Simulation summary

[r²SCAN] tetragonal VMn5RhIr5Pd (I4mm), (001) slab, slab: large: N adsorption energy (r2SCAN) = -1.08 eV, O adsorption energy (r2SCAN) = 0.46 eV, E_ads(N) − E_ads(O) (r2SCAN) = -1.54 eV
[r²SCAN] Ba3Al12S20 (Pmn21), (010) surface: N adsorption energy (r2SCAN) = -0.43 eV
[r²SCAN] trigonal Pa2ZrN3 (P-3m1), (10-12) slab: N adsorption energy (r2SCAN) = -1.46 eV
[r²SCAN] hexagonal Ir2TaMo3N3 (P6_3mc), (0001) slab, slab: large: N adsorption energy (r2SCAN) = -0.19 eV, O adsorption energy (r2SCAN) = 0.89 eV, E_ads(N) − E_ads(O) (r2SCAN) = -1.09 eV
[r²SCAN] hexagonal Ru4B3 (P6_3mc), (0001) slab, slab: large: N adsorption energy (r2SCAN) = -1.72 eV, O adsorption energy (r2SCAN) = -1.42 eV, E_ads(N) − E_ads(O) (r2SCAN) = -0.30 eV
[r²SCAN] hexagonal Tc3H (P6_3/mmc), (0001) slab, slab: large: N adsorption energy (r2SCAN) = -1.47 eV, O adsorption energy (r2SCAN) = -1.24 eV, E_ads(N) − E_ads(O) (r2SCAN) = -0.23 eV
[r²SCAN] cubic MgFeIr2 (Fm-3m), (110) slab, slab: large: N adsorption energy (r2SCAN) = -0.84 eV, O adsorption energy (r2SCAN) = -0.43 eV, E_ads(N) − E_ads(O) (r2SCAN) = -0.41 eV
[r²SCAN] monoclinic Tc3Si (C2/m), (31-2) slab, slab: large: N adsorption energy (r2SCAN) = -1.52 eV, O adsorption energy (r2SCAN) = -1.10 eV, E_ads(N) − E_ads(O) (r2SCAN) = -0.42 eV